* Si(001)-(2×1):H surface, apart from the reacting sites, reaction SiH2Cl* + H* → SiH2* + HCl(g) (elimination from an adsorbed fragment; the group's Cl leaves with the other site's H) at the two atoms of one dimer (Ge-SiH2Cl and Ge-H), 2.36 nm² supercell: ωB97M-V//r²SCAN+rVV10 (remark: not checked against measurements; the path's product lies well above the lowest) reaction energy (to the separated products) 2.97 eV, reaction energy (to the adsorbed products, before desorption) 2.72 eV, desorption energy of the gaseous product 0.25 eV
* Ti(HI)(NH)I(a) → Ti(NH)I(a) + HI(a), TiN(100), N/Ti termination: rev-vdW-DF2 (remark: this method puts whole depositions too far uphill) reaction energy (each species adsorbed separately) 0.29 eV
* amorphous-phase HfAl$_2$O$_5$, reaction Al-O + H2O → Al-OH + H-O of one molecule with one Al-O bond, min. found across such bonds: PBE0-D3(BJ) on r²SCAN+rVV10 geometries (remark: the same calculation in r2SCAN+rVV10 missed its lab check on reaction energies; a learned potential made the glass; the search is unsure in glasses with a metal; the attacked bond doesn't fully break) reaction energy (from the free gas and the empty glass, negative if favourable) -0.87 eV
* the reaction CHNH* → CH* + NH* on Co/Si-terminated CoSi(100): optB88-vdW//rev-vdW-DF2 (remark: not checked against measurements) reaction energy (each species adsorbed separately) -0.06 eV